First-principles data

At the HISS level, a threefold-coordinated N with a dangling bond (bonded to three Ga) near the Al2O3/GaN(0001) interface (1.1 Å into the GaN from interface 2, the N face, (000-1), of GaN against Al2O3, total charge 0, reaction: N-H → bare N + H on a nearby anion) (remark: one path at one site in one model; not checked against measurements) shows an energy barrier from the initial state to the transition state of 2.35 eV, a reverse barrier of 0.09 eV and an energy difference between final and initial states, E_f − Ei of 2.26 eV.

At the r²SCAN+rVV10 level, a Si dangling bond (backed by three Si) near the interface of HfO2/SiO2 on Si(001) (model 2) (0.6 Å into the Si from interface 1, the upper (001) face of Si against SiO2, total charge 0, reaction: Si• + H2 → Si-H + H) (remark: one path at one site in one model; the same calculation in HSE06 missed its lab check) shows an energy barrier from the initial state to the transition state of 1.16 eV.

At the RPBE level, regular zinc-oxygen bond near the interface of amorphous Al2O3 on amorphous InGa3Zn2O8 (1.6 Å into the amorphous InGa3Zn2O8 from interface 1, total charge 0, reaction: Zn-O + H2 → Zn-H + H-O) (remark: one path at one site in one model; not checked against measurements) shows an energy barrier from the initial state to the transition state of 0.41 eV, a reverse barrier of 0.13 eV and an energy difference between final and initial states, E_f − Ei of 0.28 eV.

According to r²SCAN+rVV10, a regular near-interface Si–Si bond in SiO2/Si(001) model 3 (1.6 Å into the Si from interface 1, total charge 0, reaction: Si-Si + H2 → Si-H + H-Si) (remark: one path at one site in one model; the reactants have a lower arrangement; not checked against measurements) has an energy barrier from the initial state to the transition state of 1.55 eV and an energy difference between final and initial states, E_f − Ei of -0.03 eV.

According to LC-ωPBE, an N DB with two Si back bonds and one Ga back bond near the Si3N4/GaN interfaces on the polar faces (1.3 Å into the amorphous Si3N4 from interface 1, the Ga face, (0001), of GaN against Si3N4, total charge 0, reaction: N• + H2 → N-H + H) (remark: one path at one site in one model; the start was held apart, and is no minimum; the H2 is bound to the site; the released atom ends up bonded, not free; a doubtful saddle; no saddle lies above both ends; not checked against measurements) has an energy barrier from the initial state to the transition state of 0.00 eV.

At the HSE06 hybrid DFT level, a near-interface trivalent carbon defect (C in place of a top-layer Si, bound to three C) in model 4 of the polar-face SiO2/4H-SiC stack (0.9 Å into the 4H-SiC from interface 1, the Si face, (0001), of 4H-SiC against SiO2, total charge 0, reaction: among the atoms of C• + NH3, a step that breaks Si-N and forms C-N) (remark: one path at one site in one model; a more direct path may be much lower; not checked against measurements) shows an energy barrier from the initial state to the transition state of 0.77 eV.

According to LC-ωPBE, a near-interface N dangling bond back-bonded to three Ga for SiO2 on polar GaN faces (0.8 Å into the GaN from interface 2, the N face, (000-1), of GaN against SiO2, total charge 0, reaction: N• + H2 → N-H + H) (remark: one path at one site in one model; a higher saddle may be missing; not checked against measurements) has an energy barrier from the initial state to the transition state of 0.67 eV and a reverse barrier of 1.23 eV.

According to r2SCAN meta-GGA, near-interface regular oxygen atom, a-HfO2 on a-In3GaZn2O8 (6.6 Å into the amorphous In3GaZn2O8 from interface 2, total charge +1, reaction: O-H → H on another O, sought towards the channel's middle) (remark: one path at one site in one model; may include a change elsewhere in the stack; not checked against measurements) has an energy barrier from the initial state to the transition state of 1.48 eV, a reverse barrier of 1.48 eV and an energy difference between final and initial states, E_f − Ei of 0.00 eV.

At the RPBE level, a Si dangling bond (backed by three Si) near the interface of Al2O3 on Si(001) (0.9 Å into the Si from interface 1, the upper (001) face of Si against Al2O3, total charge 0, reaction: Si-H → H in one of that atom's back bonds) (remark: one path at one site in one model; the same calculation in HSE06 missed its lab check) shows an energy barrier from the initial state to the transition state of 1.58 eV, a reverse barrier of 0.66 eV and an energy difference between final and initial states, E_f − Ei of 0.91 eV.

At the HISS level, near-interface regular oxygen atom, a-HfO2 on a-In2O3 (0.0 Å into the amorphous HfO2 from interface 1, total charge +1, reaction: O-H → H on another O, sought towards the channel's middle) (remark: one path at one site in one model; not checked against measurements) shows an energy barrier from the initial state to the transition state of 0.13 eV, a reverse barrier of 0.88 eV and an energy difference between final and initial states, E_f − Ei of -0.75 eV.

At the r2SCAN meta-GGA level, a regular O atom near the interface of amorphous Al2O3 on amorphous In3GaZn2O8 (1.1 Å into the amorphous In3GaZn2O8 from interface 1, total charge +1, reaction: O-H → H on another O, sought towards the channel's middle) (remark: one path at one site in one model; may include a change elsewhere in the stack; not checked against measurements) shows an energy barrier from the initial state to the transition state of 1.91 eV, a reverse barrier of 0.49 eV and an energy difference between final and initial states, E_f − Ei of 1.41 eV.

At the r2SCAN meta-GGA level, a Si DB (SiO2≡Si•) near the SiO2/strained Si0.75Ge0.25(110) interface (Si0.75Ge0.25 lattice-matched to Si) (1.4 Å into the amorphous SiO2 from interface 1, total charge +1, reaction: Si-H + H in a bond of the channel → bare Si + H2) (remark: one path at one site in one model; the same calculation in HSE06 missed its lab check) shows an energy barrier from the initial state to the transition state of 1.38 eV, a reverse barrier of 1.14 eV and an energy difference between final and initial states, E_f − Ei of 0.24 eV.

At the HSE06 hybrid DFT level, an O vacancy near the monoclinic-HfO2(001)/amorphous-SiO2 interface (0.7 Å into the monoclinic HfO2 from interface 1, total charge +2, reaction: H in the O vacancy + H on a nearby anion → the vacancy + H2) (remark: one path at one site in one model; not checked against measurements) shows an energy barrier from the initial state to the transition state of 0.99 eV, a reverse barrier of 0.37 eV and an energy difference between final and initial states, E_f − Ei of 0.62 eV.

At the HISS level, Si dangling bond (Ge, O, Si back bonds) near the interface in HfO2/SiO2/Si0.75Ge0.25(001) strained to match Si (0.6 Å into the Si0.75Ge0.25 from interface 1, the upper (001) face of Si0.75Ge0.25 against SiO2, total charge 0, reaction: Si• + H2S → Si-SH + H) (remark: one path at one site in one model; the released atom ends up bonded, not free; an end point may not be fully relaxed; more than one step, with one saddle converged; not checked against measurements) shows an energy barrier from the initial state to the transition state of 0.48 eV.

According to HSE06 hybrid DFT, an O vacancy near the interface of Si4O5N2 on Si(001) (1.9 Å into the amorphous Si4O5N2 from interface 1, total charge 0, reaction: among the atoms of Si-Si + H2O, a step that breaks Si-Si and O-H and forms Si-H and Si-H) (remark: one path at one site in one model; a more direct path may be much lower; not checked against measurements) has an energy barrier from the initial state to the transition state of 1.00 eV and a reverse barrier of 0.70 eV.

According to HSE06 hybrid DFT, a normal Ge–Ge bond close to the interface between a nitrided GeO2 film and a (001)-oriented Ge substrate (1.1 Å into the Ge from interface 2, total charge 0, reaction: Ge-Ge + H2 → Ge-H + H-Ge) (remark: one path at one site in one model; not checked against measurements) has an energy barrier from the initial state to the transition state of 2.65 eV, a reverse barrier of 1.82 eV and an energy difference between final and initial states, E_f − Ei of 0.83 eV.

According to HSE06 hybrid DFT, an As dangling bond (backed by two Ga) near the interface of Al2O3 on As-terminated GaAs(001) (0.7 Å into the GaAs from interface 1, the upper As-terminated (001) face of GaAs against Al2O3, total charge 0, reaction: among the atoms of As• + HF, a step that breaks As-As, O-Al and F-H and forms As-H, As-As and Al-F) (remark: one path at one site in one model; a more direct path may be much lower; an end point may not be fully relaxed; may include a change elsewhere in the stack; not checked against measurements) has an energy barrier from the initial state to the transition state of 0.30 eV.

At the HISS level, regular gallium-oxygen bond near the interface of amorphous HfO2 on amorphous InGaZn4O7 (2.1 Å into the amorphous InGaZn4O7 from interface 1, total charge 0, reaction: Ga-O + H2 → Ga-H + H-O) (remark: one path at one site in one model; not checked against measurements) shows an energy barrier from the initial state to the transition state of 0.35 eV.

At the HSE06 hybrid DFT level, V_O near the a-Al2O3/β-Ga2O3(-201) interface (1.1 Å into the amorphous Al2O3 from interface 1, total charge 0, reaction: the O vacancy + H2 → 2 H on its cations) (remark: one path at one site in one model; not checked against measurements) shows an energy barrier from the initial state to the transition state of 0.41 eV, a reverse barrier of 2.56 eV and an energy difference between final and initial states, E_f − Ei of -2.16 eV.

According to r²SCAN+rVV10, O vacancy near the amorphous SiO2/amorphous InGaZnO4 interface (3.1 Å into the amorphous InGaZnO4 from interface 2, total charge 0, reaction: the O vacancy + H2 → 2 H on its cations) (remark: one path at one site in one model; an end point may not be fully relaxed; more than one step, with one saddle converged; the path dips below its start; the reactants have a lower arrangement; not checked against measurements) has an energy barrier from the initial state to the transition state of 0.15 eV.

According to r²SCAN+rVV10, a regular Al-Sn bond near the interface of amorphous Al2O3 on SnO(001) (0.7 Å into the SnO from interface 1, total charge 0, reaction: Al-Sn + H2O → Al-OH + H-Sn) (remark: one path at one site in one model; an end point may not be fully relaxed; the reactants have a lower arrangement; not checked against measurements) has an energy barrier from the initial state to the transition state of 1.99 eV and an energy difference between final and initial states, E_f − Ei of 0.48 eV.

At the LC-ωPBE level, a Ge dangling bond (backed by two Si and one Ge) near the interface of SiO2 on relaxed Si0.5Ge0.5(001) (0.5 Å into the Si0.5Ge0.5 from interface 2, total charge 0, reaction: Ge• + H2 → Ge-H + H) (remark: one path at one site in one model; the released atom ends up bonded, not free; the same calculation in HSE06 missed its lab check) shows an energy barrier from the initial state to the transition state of 1.36 eV.

At the HISS level, near-interface regular oxygen atom, a-HfO2 on a-InGaZnO4 (0.8 Å into the amorphous HfO2 from interface 1, total charge +1, reaction: O-H → H on another O, sought towards the channel's middle) (remark: one path at one site in one model; may include a change elsewhere in the stack; not checked against measurements) shows an energy barrier from the initial state to the transition state of 0.30 eV.

According to HSE06 hybrid DFT, a regular O atom near the interface of amorphous Al2O3 on amorphous InGaZnO4 (1.5 Å into the amorphous InGaZnO4 from interface 1, total charge +1, reaction: O-H → H on another O, sought towards the channel's middle) (remark: one path at one site in one model; not checked against measurements) has an energy barrier from the initial state to the transition state of 0.64 eV, a reverse barrier of 0.21 eV and an energy difference between final and initial states, E_f − Ei of 0.43 eV.

According to HSE06 hybrid DFT, a Si dangling bond (backed by two Si and one Ge) near the interface of HfO2/SiO2 on Si0.5Ge0.5(001) strained to Si (0.6 Å into the Si0.5Ge0.5 from interface 4, the lower (001) face of Si0.5Ge0.5 against SiO2, total charge 0, reaction: Si• + H2 → Si-H + H) (remark: one path at one site in one model; the released atom ends up bonded, not free; more than one step, with one saddle converged; this method missed its lab check) has an energy barrier from the initial state to the transition state of 1.02 eV.

At the r2SCAN meta-GGA level, O vacancy near the amorphous HfO2/amorphous InGa3Zn2O8 interface (1.0 Å into the amorphous HfO2 from interface 1, total charge +1, reaction: H in the O vacancy → the vacancy + H on a nearby anion) (remark: one path at one site in one model; not checked against measurements) shows an energy barrier from the initial state to the transition state of 2.50 eV.